rev-vdW-DF2 gives the reaction 2 MoO2Br2(g) + SiH(CH3)3(g) → Mo(s) + MoOBr2(g) + SiBr2(g) + 3 CO(g) + 5 H2(g) (remark: this method missed its lab check, putting depositions too far uphill) an electronic reaction energy of 9.54 eV, a reaction free energy with each gas at 1 bar (200 °C) of 4.00 eV, a reaction free energy with each gas at 1 bar (300 °C) of 3.05 eV and a reaction free energy with each gas at 1 bar (400 °C) of 2.10 eV.

r2SCAN+rVV10//rev-vdW-DF2 gives the reaction Ru(acac)3(g) + 3/2 SiH(CH3)3(g) → Ru(s) + 3/2 SiH3OC(CH3)(CHC(CH3)(O))(g) + 21/4 C2H4(g) + 3/2 CO2(g) (acac: acetylacetonate) (remark: this method missed its lab check, putting depositions too far uphill) an electronic reaction energy of 5.95 eV, a reaction free energy with each gas at 1 bar (200 °C) of 1.22 eV, a reaction free energy with each gas at 1 bar (300 °C) of 0.34 eV and a reaction free energy with each gas at 1 bar (400 °C) of -0.52 eV.

r2SCAN+rVV10//rev-vdW-DF2 gives the reaction Rh(CH2CHCHCH2)Cp(g) + 47/2 H2O2(g) → Rh(s) + 9 CO2(g) + 29 H2O(g) (remark: this method missed its lab check, putting depositions too far uphill) an electronic reaction energy of -76.51 eV, a reaction free energy with each gas at 1 bar (200 °C) of -85.57 eV, a reaction free energy with each gas at 1 bar (300 °C) of -87.37 eV and a reaction free energy with each gas at 1 bar (400 °C) of -89.12 eV.